DFT results

Na4In4Po3Te (Cm)
functional: r2SCAN
average nearest-neighbor distance at the 8-coordinate Na site: 3.446 Å

CaNa2I4 (C2/m)
functional: PBEsol
average nearest-neighbor distance at the 8-coordinate Na site: 3.375 Å